A C atom (bonded to 2 H and O, and to Rh of the surface) of intact adsorbed HCHO on adsorbate-free Rh (111) facet (surface coverage 1.01 nm⁻²) was studied in PBEsol ΔSCF on r²SCAN+rVV10 geometries (remark: not checked against measurements), where its C 1s core-level shift with respect to gaseous HCHO (its C bound to 2 H and O) after addition of the adsorbate-free surface work function equals -4.85 eV.
Within LDA on r²SCAN+rVV10 geometries, a free-standing (100) slab of monoclinic (P21/c) ZrO2 with 6 cation layers (pristine surfaces, 2D lattice optimized, areas of the initial as-cut cell) (remark: not checked against measurements) is found to have a surface energy σ (mean of both faces) of 1.82 J/m^2, a relative energy ΔE referenced to monoclinic P21/c bulk of 523.3 meV per cation and an unsigned vacuum potential jump ΔV_vac between opposite faces of 0.00 eV.